Calculated properties

Br|Si5|CCH at +2.1% strain with 16×10¹² holes per cm² was studied in r2SCAN meta-GGA, where its electric-field-induced change in E<sub>g</sub> equals -48 meV, its gate bias equals -2.16 V and its gate-stack CET equals 1.42 nm.
the 1% compressively strained H–Ge<sub>2</sub>–Br slab with an electron concentration of 12.5×10¹² cm⁻² was studied in VASP (PBE, rigid bands), where its electric-field-induced change in E<sub>g</sub> equals -69 meV.
Within Quantum ESPRESSO (PBE, charged gate), H|Ge1Si1|Cl at −1.5% strain with 17×10¹² holes per cm² is found to have an electric-field-induced change in E<sub>g</sub> of 40 meV and a gate-stack CET of 1.67 nm.
H|Si3|Cl at −2.5% strain with 13×10¹² electrons per cm² was studied in VASP (PBE, rigid bands), where its electric-field-induced change in E<sub>g</sub> equals -45 meV, its gate bias equals 2.11 V and its gate-stack CET equals 1.72 nm.